Q: What does r²SCAN+rVV10 give for H2O adsorbed on a full inhibitor layer of (dimethylamino)trimethylsilane (bound by SiMe3(NMe2) + H* → SiC3H9* + C2H7N; 0.7 per nm²) on SiOCH, modeled as methylated amorphous SiO$_{2}$ with 2.8 Si-CH$_{3}$ and 1.4 OH per nm² (1.45 nm² surface unit cell) (remark: one patch of a glass that a learned potential made; the slab may have a lower form)?
A: The minimum interatomic distance between H of the adsorbed molecule and O of the substrate surface is 2.17 Å and the Bader charge of the adsorbate is -0.02 e.